First-principles data

Q: What does DFT-r2SCAN give for an In atom (neighbours O at 2.11, 2.14, 2.15, 2.27 and 2.53 Å; H at 1.87 Å; nearest metal Zn at 2.95 Å; 1.87 Å from the defect) at an O vacancy holding one H (charge 0; as H on metal; the missing O was bonded to 2 In, 1 Ga and 1 Zn; nearest metals Zn at 1.9 Å, Ga at 2.0 Å, In at 2.1 Å, In at 2.2 Å and Ga at 3.7 Å) in amorphous In-Ga-Zn-O (In:Ga:Zn = 3:1:2) (remark: not checked against measurements; a learned potential made the glass; it may ionize in a larger cell; this method's Ga and In couplings were 30 to 70% too small in two measured radicals; the isotropic part lacks core polarization; this form is never the stable one in HSE06)?
A: The ¹¹⁵In Fermi contact hyperfine coupling is 288 MHz, the ¹¹⁵In hyperfine interaction along the principal axis of weakest coupling is 276 MHz, the ¹¹⁵In HFCC (intermediate-magnitude principal component) is 277 MHz and the ¹¹⁵In hyperfine interaction along the principal axis of strongest coupling is 312 MHz.

Task: estimate the transition-state theory with Eckart tunneling on PW6B95-D3(BJ)//ωB97X-D3(BJ) result for the gas-phase reaction MoO2Br2 + Si(OCH3)(OSiH3)3 → MoO2(OSi(OSiH3)3)Br + CH3Br (second reactant: a molecular model of a methoxy group; surface modeled: silica) (remark: not checked against measurements).
Answer: log10 of the high-pressure-limit rate constant (cm³ molecule⁻¹ s⁻¹) at 100 °C -42.7, log10 of the high-pressure-limit rate constant (cm³ molecule⁻¹ s⁻¹) at 200 °C -37.3, log10 of the high-pressure-limit rate constant (cm³ molecule⁻¹ s⁻¹) at 300 °C -33.7 and log10 of the high-pressure-limit rate constant (cm³ molecule⁻¹ s⁻¹) at 400 °C -31.2